{"compound": "clean Ru(0001) surface", "system": "Cl atom (in ClSi; bonded to Si) of reacted SiH3Cl (split into ClSi (on Ru) and 3 × H (on Ru)), at a coverage of 0.99/nm²", "method": "r2SCAN+rVV10", "remark": "other products may be lower", "bonded Cl–Si distance [angstrom]": 2.04, "z − z(top heavy atom of the adsorbate-free surface) [angstrom]": 3.8}
{"compound": "(111) surface of silicon with one H atop every top-layer Si atom", "system": "etch step (*Si)3SiH + NH3(g) → (*Si)2SiH(NH2) + *SiH (NH3 breaking the Si-Si back bond), in-plane supercell area: 1.15 nm2", "method": "ωB97M-V//r2SCAN+rVV10 with a CCSD(T) cluster correction", "remark": "not checked against measurements", "adsorption energy before reaction (negative if bound) [eV]": -0.12, "reaction energy referenced to the separated reactants [eV]": 0.66}
{"compound": "a-MoO₃ with 4.1 OH/nm² (Mo native oxide model)", "system": "full inhibitor layer of ethanol (bound by EtOH + OH* → C2H5O* + H2O), inhibitor coverage 3.4 nm⁻² (molecules), 1.46 nm² cell", "method": "rev-vdW-DF2//r2SCAN+rVV10", "remark": "r2SCAN+rVV10 missed its lab check on layers' densities and losses; one patch of a glass that a learned potential made", "mean reaction energy per molecule [eV]": -0.13, "reaction energy of putting back the most weakly held molecule [eV]": -0.07}
{"compound": "m-ZrO₂ (011) slab in vacuum (P21/c, 8 cation layers)", "system": "H₂O coverage of 4 per 38 Å² on each side", "method": "r2SCAN+rVV10", "remark": "not checked against measurements", "tensile surface stress along the 5.13 Å in-plane lattice vector (compression negative) [N/m]": 0.03, "surface stress perpendicular to the 5.13 Å cell edge (tensile positive) [N/m]": 0.26, "magnitude of the surface stress fxy (x along the 5.13 Å cell edge) [N/m]": 0.30}
{"compound": "hydroxylated monoclinic HfO2(-111), with 2.3 terminal OH and 2.3 bridging OH per nm²", "system": "C atom (bonded to O and 2 C) of intact adsorbed hexafluoroacetylacetone (enol), coverage 0.76 per nm²", "method": "HSE06 ΔSCF on r2SCAN+rVV10 geometries", "remark": "its lab check passed, but had no case like this; at best metastable, as a reacted form is lower; a bond of the surface opens", "C 1s core-level binding energy (CLBE, from the surface's pre-adsorption vacuum level, aligned to one measured peak) [eV]": 292.34}
{"compound": "gas-phase dissociative ionization e⁻ + SiMeF2 → SiF2⁺ + CH3 + 2 e⁻", "method": "PBE0-D3(BJ)//ωB97X-D3(BJ)", "remark": "not checked against measurements", "minimum energy thermochemically required for the reaction at 0 K [eV]": 12.56}
{"compound": "gas-phase abstraction from MoOCl₄ by SiCl₃ to form MoOCl₃ and SiCl₄", "method": "PBE0-D3(BJ)//ωB97X-D3(BJ)", "remark": "the same calculation in ωB97M-V missed its lab check on transition metals' reaction enthalpies", "molar reaction enthalpy ΔrH at T = 298 K [kJ mol⁻¹]": -244.9}
{"compound": "amorphous InGaZnO4 of low density (5.24 g/cm³)", "system": "O atom (neighbours Ga at 1.85 Å (which has 4 O), Zn at 1.98 Å (4 O), Zn at 2.00 Å (4 O), Zn at 2.29 Å (4 O); 2.15 Å from the defect) at an O vacancy (charge +2; the missing O was bonded to 1 Ga and 2 Zn; nearest metals Zn at 1.9 Å, Zn at 2.0 Å, Ga at 2.2 Å, Zn at 3.3 Å and Ga at 3.5 Å), 1 eV broadening, energy scale calibrated to ZnO's measured peak", "method": "r2SCAN with a full core hole", "remark": "such values missed their lab check; a learned potential made the glass", "photon energy at which the O K-edge absorption cross section first reaches 0.25 Mb [eV]": 532.32, "intensity-weighted mean energy of the O K-edge absorption (528–548 eV) [eV]": 538.53, "E_peak (O K-edge XAS, peak 1 of 2) [eV]": 533.8, "O K-edge XAS peak position (peak 2 of 2) [eV]": 542.1}
{"compound": "an isolated pair of neutral Zn and Sr atoms", "system": "lowest electronic state found, relative to the separate atoms", "method": "scalar-relativistic MP2", "remark": "not checked against measurements; less sure, as one determinant describes the pair poorly", "interaction energy ΔE_int at 1.3 Å [eV]": 38.65, "interaction energy ΔE_int at 1.4 Å [eV]": 27.09, "interaction energy ΔE_int at 1.5 Å [eV]": 19.52, "interaction energy ΔE_int at 1.6 Å [eV]": 14.45}
{"compound": "clean Cu(110) surface", "method": "PBEsol on r2SCAN+rVV10 geometries", "WF [eV]": 4.56}
{"compound": "gas-phase dissociation YCl2(OEt)⁺ → YCl(OEt)⁺ + Cl", "method": "ωB97M-V//ωB97X-D3(BJ)", "remark": "not checked against measurements", "dissociation energy at 0 K [eV]": 1.72}
{"compound": "MoO₂I* on C-precovered Mo(110), 8.9 C nm⁻²", "system": "periodic surface cell of 1.12 square nanometres", "method": "rev-vdW-DF2", "remark": "this method missed its lab check on clean surfaces; the surface itself rearranges; the layer rearranges into a higher form than its reference, and a lower one may exist; the layer has a lower arrangement that the search missed; may include a further rebuilding of the surface", "binding energy to the surface (negative if bound) [eV]": -6.34}